{"formula": "*MoI2 → *MoI + *I on Mo5Si3(110) (Si-terminated)", "xc": "r2SCAN+rVV10//rev-vdW-DF2", "remark": "the same calculation in rev-vdW-DF2 missed its lab check; the barrier may be too low, as DFT didn't follow the whole path", "activation barrier from the adsorbed reactant [eV]": 1.58}
{"formula": "the reaction MoO2F2* → MoO2F* + F* on Mo(110) precovered with 10.7 F per nm²", "case": "1.12 nm² cell", "xc": "rev-vdW-DF2", "remark": "this method missed its lab check on clean surfaces' barriers; the layer rearranges into a higher form than its reference, and a lower one may exist; the layer has a lower arrangement that the search missed; the saddle has no imaginary mode on a rigid slab; an earlier saddle may be higher", "activation barrier from the adsorbed reactant [eV]": 0.13}
{"formula": "surface reaction AlH3F_ads → AlH3_ads + F_ads on RuAl(110), Al/Ru termination", "xc": "RPBE//rev-vdW-DF2", "remark": "the top lies below the separated reactants or products", "activation barrier from the adsorbed reactant [eV]": 0.47}
{"formula": "cyclo[C(CHC)CH(O)CHCHCH]* + * → cyclo[C(CHC)CH(O)CHCCH]* + H* over Rh(100)", "xc": "r2SCAN+rVV10//rev-vdW-DF2", "remark": "the same calculation in rev-vdW-DF2 missed its lab check", "activation barrier from the adsorbed reactant [eV]": 0.99}
{"formula": "reaction Hf(MeCp)(NH3)* → Hf(NH3)* + (MeCp)* on Hf/N-terminated HfN(100)", "xc": "RPBE//rev-vdW-DF2", "remark": "the saddle has no imaginary mode on a rigid slab; DFT didn't follow the whole path", "activation barrier from the adsorbed reactant [eV]": 1.44}
{"formula": "Si2Cl6* → SiCl2SiCl3* + Cl* on Si-terminated CoSi2(111) with 16.1 Si/nm² preadsorbed", "case": "1.12 nm² surface supercell", "xc": "r2SCAN+rVV10//rev-vdW-DF2", "remark": "the same calculation in rev-vdW-DF2 missed its lab check on clean surfaces' barriers", "activation barrier from the adsorbed reactant [eV]": 0.86, "energy of the transition state relative to the gas-phase reactant [eV]": 0.37, "energy of the transition state less that on the clean surface, both relative to the gas [eV]": 0.05}
{"formula": "the reaction Si3H8* → SiH3SiH2* + SiH3* on Ni/Si-terminated NiSi(111) precovered with 1.9 (EtCp) per nm²", "case": "1.54 nm² cell", "xc": "RPBE//rev-vdW-DF2", "remark": "the barrier may be too high, as the path starts above the reactants' lowest state; the saddle has no imaginary mode on a rigid slab; an earlier saddle may be higher; the reactant is unbound in this method, so this means little", "activation barrier from the adsorbed reactant [eV]": 0.60}
{"formula": "MoO2Br2* dissociation into MoO2Br* and Br* on Si-terminated Mo3Si(110) with 14.8 preadsorbed H atoms per nm²", "case": "1.35 nm² surface supercell", "xc": "r2SCAN+rVV10//rev-vdW-DF2", "remark": "the same calculation in rev-vdW-DF2 missed its lab check on clean surfaces' barriers; the layer rearranges into a higher form than its reference, and a lower one may exist; the barrier may be too high, as the path starts above the reactants' lowest state", "activation barrier from the adsorbed reactant [eV]": 1.42}
{"formula": "reaction Ru(Me-amd)2(CO)2* → Ru(Me-amd)(CO)2* + Me-amd* on Ru(0001) precovered with 4.4 C2H5 per nm²", "case": "1.59 nm² cell, Me-amd: N,N'-dimethylacetamidinate", "xc": "r2SCAN+rVV10//rev-vdW-DF2", "remark": "the same calculation in rev-vdW-DF2 missed its lab check on clean surfaces' barriers; the layer rearranges into a higher form than its reference, and a lower one may exist; the search may have missed a lower arrangement of the layer; DFT didn't follow the whole path", "activation barrier from the adsorbed reactant [eV]": 0.45, "energy of the transition state relative to the gas-phase reactant [eV]": -2.10}
{"formula": "the reaction HF* → F* + H* on Si-terminated MnP-type RhSi(011) (axes b < a < c) precovered with 10.1 F per nm²", "case": "1.58 nm² cell", "xc": "rev-vdW-DF2", "remark": "this method missed its lab check on clean surfaces' barriers; the surface itself rearranges; the layer rearranges into a lower form than its reference; the layer has a lower arrangement that the search missed; counts from the reactant's rearranged layer; the top may be too high, as its layer is in a higher form than the reactant's; may include a further rebuilding of the surface", "activation barrier from the adsorbed reactant [eV]": 0.52}
{"formula": "CoCl2* → CoCl* + Cl* on Al-precovered Al/Co-terminated CoAl(110) (14.3 Al/nm²)", "case": "0.91 nm² surface supercell", "xc": "r2SCAN+rVV10//rev-vdW-DF2", "remark": "the same calculation in rev-vdW-DF2 missed its lab check on clean surfaces' barriers; an adsorbed state may be short-lived; it may split as it lands; the slab's lower magnetic state isn't used; may be off by tenths of an eV, from the treatment of spin", "activation barrier from the adsorbed reactant [eV]": 0.46}
{"formula": "reaction Cu(CH3C(CH2)CH3)* → Cu* + CH3C(CH2)CH3* on Al/Cu-terminated η2-CuAl(001) (axes b < c < a)", "xc": "r2SCAN+rVV10//rev-vdW-DF2", "remark": "the same calculation in rev-vdW-DF2 missed its lab check", "activation barrier from the adsorbed reactant [eV]": 1.15}
{"formula": "reaction Ti(N(CH3)2)2(NH3)(Cp)* → Ti(N(CH3)2)(NH3)(Cp)* + N(CH3)2* on N/Ti-terminated TiN(100)", "xc": "r2SCAN+rVV10//rev-vdW-DF2", "remark": "the same calculation in rev-vdW-DF2 missed its lab check; the barrier may be too low, as DFT didn't follow the whole path", "activation barrier from the adsorbed reactant [eV]": 0.38}
{"formula": "reaction Ti(N(CH3)2)2Cl2* → Ti(N(CH3)2)Cl2* + N(CH3)2* on Al-terminated γ-TiAl(110) precovered with 3.7 CH3CH(CH2)CH3 per nm²", "case": "1.37 nm² surface supercell", "xc": "RPBE//rev-vdW-DF2", "remark": "the surface itself rearranges; the layer rearranges into a higher form than its reference, and a lower one may exist; may include a further rebuilding of the surface; the reactant is unbound in this method, so this means little", "activation barrier from the adsorbed reactant [eV]": 4.79}
{"formula": "the reaction SiHI* → SiI* + H* on Si-terminated HfSi(210) (axes b < c < a)", "xc": "RPBE//rev-vdW-DF2", "activation barrier from the adsorbed reactant [eV]": 0.48}
{"formula": "step in which adsorbed cyclo[C(CH3)(SiCl3)CHCHCHCH] gives up Cl to the Si-terminated ZrSi2(021) surface (axes c < a < b), leaving cyclo[C(CH3)(SiCl2)CHCHCHCH]*", "xc": "r2SCAN+rVV10//rev-vdW-DF2", "remark": "the same calculation in rev-vdW-DF2 missed its lab check", "activation barrier from the adsorbed reactant [eV]": 1.40, "energy of the transition state relative to the gas-phase reactant [eV]": 0.15}
{"formula": "the reaction Ni(CH2CHCH2)(Cp)* → Ni(cyclo[CCHCHCHCH])(CH2CHCH2)* + H* on Si-terminated NiSi2(111) precovered with 7.8 Cl per nm²", "case": "1.15 nm² cell", "xc": "r2SCAN+rVV10//rev-vdW-DF2", "remark": "the same calculation in rev-vdW-DF2 missed its lab check on clean surfaces' barriers; the surface itself rearranges; the layer rearranges into a higher form than its reference, and a lower one may exist; a lower path may have been missed", "activation barrier from the adsorbed reactant [eV]": 2.30, "energy of the transition state relative to the gas-phase reactant [eV]": 1.57}
{"formula": "MoSi2(110) surface step CHOH(a) → COH(a) + H(a) (tetragonal phase, Mo/Si-terminated)", "xc": "r2SCAN+rVV10//rev-vdW-DF2", "remark": "the same calculation in rev-vdW-DF2 missed its lab check", "activation barrier from the adsorbed reactant [eV]": 0.38}
{"formula": "the reaction Al(iPr-amd)Cl* → AlCl* + iPr-amd* on Al-terminated Ni2Al3(10-11)", "case": "iPr-amd: N,N'-diisopropylacetamidinate", "xc": "RPBE//rev-vdW-DF2", "activation barrier from the adsorbed reactant [eV]": 0.90}
{"formula": "SiH3SiH2* → SiH3* + SiH2* on Si/Ti-terminated Ti5Si3(0001)", "xc": "rev-vdW-DF2", "remark": "this method missed its lab check; the program warned about an electronic state; an earlier saddle may be higher", "activation barrier from the adsorbed reactant [eV]": 0.58}
{"formula": "reaction Al(C2H5)2(Cp)* → Al(C2H5)(Cp)* + C2H5* on Al-terminated θ-CuAl2(001)", "xc": "rev-vdW-DF2", "remark": "this method missed its lab check; an adsorbate's ring lies on the surface, and has nearly left its metal", "activation barrier from the adsorbed reactant [eV]": 0.25}
{"formula": "the reaction Si2Cl6* → SiCl2SiCl3* + Cl* on Co/Si-terminated CoSi(100) precovered with 2.6 Me-amd per nm²", "case": "1.56 nm² cell, Me-amd: N,N'-dimethylacetamidinate", "xc": "rev-vdW-DF2", "remark": "this method missed its lab check on clean surfaces' barriers; the saddle has no imaginary mode on a rigid slab", "activation barrier from the adsorbed reactant [eV]": 0.13, "energy of the transition state relative to the gas-phase reactant [eV]": -1.21}
{"formula": "the reaction Al(N(CH3)2)(iPr-amd)* → Al(iPr-amd)* + N(CH3)2* on Al-terminated NiAl(100)", "case": "iPr-amd: N,N'-diisopropylacetamidinate", "xc": "RPBE//rev-vdW-DF2", "activation barrier from the adsorbed reactant [eV]": 1.04}
{"formula": "surface reaction cyclo[C(CH3)(NCH3)N(CH3)SiH](a) → SiHC(CH3)(NCH3)2(a) on the Co(0001) facet", "xc": "RPBE//rev-vdW-DF2", "remark": "the barrier may be far too high, as the path may not begin at the reactant's lowest pose; only an estimate, as no saddle converged", "activation barrier from the adsorbed reactant [eV]": 2.49}